At the r²SCAN level, interstitial C near the interface of nitrided SiO2 on the polar faces of 4H-SiC (1.2 Å into the amorphous SiO2 from interface 1, the Si face, (0001), of 4H-SiC against nitrided SiO2, bonded to 1 C + 1 H at charge +2, bonded to 1 C + 1 H + 2 Si at charge -2) (remark: one site in one model; the defect moves or rebonds away from this site; not converged with the cell's size; the same calculation in HSE06 missed its lab check) shows a position of the +2/+1 charge transition level relative to the valence-band maximum of 4H-SiC of 0.25 eV.